Crystal, Symmetry, System, Functional, Remark, Result
amorphous indium gallium zinc oxide with an atomic ratio of In:Ga:Zn = 3:1:2, -, "O atom (bonded to 1 In, 1 Ga and 2 Zn; 2.99 Å from the defect) at an O vacancy holding one H (charge +1; as H on metal; the missing O was bonded to 2 In and 2 Zn; nearest metals Zn at 1.9 Å, In at 2.1 Å, In at 2.9 Å, Zn at 3.1 Å and Ga at 3.1 Å)", LAK on r²SCAN geometries, such values missed their lab check; a learned potential made the glass, nuclear quadrupole coupling constant C_Q of ¹⁷O 2.69 MHz
clean NiSi(010) surface (indexed in Pnma with b as the shortest axis), -, "surface Ni atom (bonded to 4 Si, and to Cl and W of the adsorbate; 0.4 Å above the adsorbate-free surface's top heavy atom) beside reacted WCl6 (split into Cl4W (on Ni and Si) and 2 × Cl (on Si)), at a coverage of 0.89/nm²", r²SCAN+rVV10, "the thin slab distorts; the surface is metastable, as it has a lower form; other products may be lower", min. Ni-Si bond distance 2.28 Å; longest Ni–Si bond 2.40 Å; substrate–adsorbate bond distance d(Ni–Cl) 2.26 Å; substrate–adsorbate bond distance d(Ni–W) 2.72 Å
"(Mg, Ta)-codoped w-AlN with Mg on 16.7% and Ta on 8.33% of cation sites", -, "(0001) layer biaxially strained by -1%, one quasi-random Al36Mg8Ta4N48 structure, one polar domain", DFT (LDA), the same calculation in r2SCAN+rVV10 missed its lab check, "d33,f along the film normal 5.79 pm/V"
the gas-phase dissociative electron attachment e⁻ + GeF4(NHMe2) → GeF3(NHMe2) + F⁻, -, -, r²SCAN-D4//ωB97X-D3(BJ), not checked against measurements, thermochemical threshold Eth(0 K) 1.93 eV
the gas-phase dissociative ionization e⁻ + PHEt → PEt + H⁺ + 2 e⁻, -, -, CCSD(T)//ωB97X-D3(BJ), not checked against measurements, thermochemical threshold Eth(0 K) 16.79 eV
wurtzite-type GaN containing Ge at 12.5% of cation sites and charge-balancing cation vacancies at 4.17% of cation sites, -, "zero external stress, single Ga40Ge6N48 SQS cell, lowest-lying free (unconstrained) switching path found, 48-f.u. cell", DFT (PBEsol), not checked against measurements, ΔEsw (switching barrier) 100.3 meV per formula unit
cubic In2O3, -, "N–N defect pair (N_{O}–N_{O}), charge-state-specific ground-state geometry", hybrid DFT (HSE06), the supercell may bias an open shell's anisotropy; not checked against measurements, "algebraically smallest eigenvalue of Pij, the elastic dipole tensor, in the +3 charge state with EF at the valence-band edge (positive if the crystal expands) 11.3 eV; intermediate principal value of the force dipole tensor (elastic dipole, positive for dilation of the crystal) in the +3 charge state, EF at the valence band top 16.4 eV; highest principal component of the elastic dipole tensor, P_max (charge state +3, Fermi level at the valence band maximum, positive for expansion of the host) 18.2 eV"
cubic cobalt silicide CoSi2, Fm-3m, "CaF2-type, [100] compression, all other stresses relaxed to zero", DFT (r2SCAN), past the first instability in r2SCAN, smallest eigenvalue ρv² of the acoustic tensor under 14% compressive strain -31.4 GPa; smallest eigenvalue ρv² of the acoustic tensor under 16% compressive strain -82.1 GPa; smallest eigenvalue ρv² of the acoustic tensor under 18% compressive strain -188.1 GPa; smallest eigenvalue ρv² of the acoustic tensor under 20% compressive strain -679.2 GPa; smallest eigenvalue ρv² of the acoustic tensor under 30% compressive strain -125.7 GPa
"aqueous conversion of [VO(C6H5O2)(OH)(H2O)2]⁺ (distorted octahedral, singlet, ligand bound by 1 phenolic O and 1 phenolic OH, protonated at coordinated phenolic O) to [VO(C6H5O2)(OH)(H2O)3]⁺ (octahedral, singlet, ligand bound by 1 phenolic O, protonated at phenolic O)", -, "balanced by liquid water; ligand, in any protonation state: catecholate", PBE0-D3(BJ)/SMD//B3LYP-D4 with no outer waters, not checked against measurements, change in standard Gibbs free energy at 25 °C 16.5 kJ/mol
a-InGaZnO4 cooled at a rate of 3 × 10¹² K/s, -, "Ga atom (neighbours O at 1.82, 1.83, 1.84 and 1.86 Å; nearest metal Ga at 3.04 Å; 2.51 Å from the defect) at interstitial H (charge 0; as H on metal; nearest metals Zn at 1.7 Å, In at 2.4 Å, Ga at 2.5 Å, Ga at 2.6 Å and In at 3.0 Å)", DFT (r2SCAN), a learned potential made the glass; this form is never the stable one in HSE06, s-like net spin within the atom's PAW radius -0.001 electrons; α minus β p-electron population in the atom's PAW sphere -0.003 electrons; d spin density integrated over the atom's PAW sphere -0.001 electrons
anatase (TiO2), -, "migration of the Li interstitial, path: the lowest for long-range travel, charge +1", DFT (r2SCAN), not checked against measurements, "migration energy barrier 0.56 eV; activation volume for migration (positive when the barrier increases with pressure) 0.7 Å^3; dE_m/dε for in-plane biaxial strain, (001) plane (ε > 0 in tension) 25 meV/%; (∂Em/∂ε)_min over orientations, uniaxial stress along [100], tension positive -40 meV/%; highest change in migration barrier per unit tensile strain over all orientations, uniaxial stress along [100] 60 meV/%"
pristine Ru(0001), -, "In atom (in C2H6In; bonded to 2 C, and to 3 Ru of the surface) of the adsorbed product of the step InMe3 → InMe2* + Me*, at a coverage of 0.99/nm²", r²SCAN ΔSCF on r²SCAN+rVV10 geometries, not checked against measurements; the product may have lower forms, "core-level In 3d5/2 binding-energy shift (relative to In bonded to 3 C in gaseous InMe3, after adding the adsorbate-free surface's work function) -2.02 eV; initial-state part of the In 3d5/2 shift (relative to In bonded to 3 C in gaseous InMe3, after adding the adsorbate-free surface's work function) 0.94 eV; final-state (screening) part of the In 3d5/2 shift (relative to In bonded to 3 C in gaseous InMe3, after adding the adsorbate-free surface's work function) -2.96 eV"